Computed values

formula, space group, system, theory, remark, density of states within about 0.4 eV of the Fermi energy [states/eV per atom]
Pt₄S₃Se₅, P3m1, -, vdW-DF-C09, doubtful, 0.200
Ba2AlSb, Amm2, "neutral Ba vacancy (next to 4 Al, 8 Ba and 3 Sb), 32-atom cell", DFT-PBE, "doubtful: the average over energy may be far from the value at the Fermi level itself, and can even change the other way", 0.699
intermetallic SnPb₃, Cm, -, DFT (LDA), -, 0.176
pyrite-type copper disulfide, -, -, DFT-PBEsol, -, 0.489
NiCuAl3, P-3m1, -, DFT-PBEsol, -, 0.200
InSb₃Te₆, Cm, -, r²SCAN+D3(BJ), -, 0.129
lithium aluminum silicide LiAlSi, P4/nmm, -, WC, -, 0.175
thiospinel Ti₂CuS₄, Fd3̄m, -, AM05, doubtful, 0.455
zirconium titanium silicide ZrTi₃Si₈, Amm2, "Ge_Si center (next to 2 Si and 4 Ti), 6.25% Ge-doped", DFT-PBEsol, -, 0.290
AlBP₂, C2/m, -, rVV10, -, 0.050
Pt₂SSe₃, P3m1, "I_Se center (site 3 of 3), 8.33% I-doped", SCAN, -, 0.248
GaAl2As3, Immm, -, DFT-PBE, -, 0.433
TiHfGe₂Si₂, C2, -, DFT-PBEsol, -, 0.347
tantalum tungsten carbide TaWC, P3m1, -, DFT-PBEsol, -, 0.349
AlB2-type titanium diboride, -, "Oᵢ⁰ center, 24-atom simulation cell", DFT-PBEsol, -, 0.183
lanthanum iron cobalt silicide La₂FeCoSi₂, P4̄m2, -, DFT-r2SCAN, -, 0.487